First-principles data

r2SCAN gives Ni₄PdCo₂Pt in P4̄m2, No. 115 a ΔHf of -0.03 eV atom⁻¹.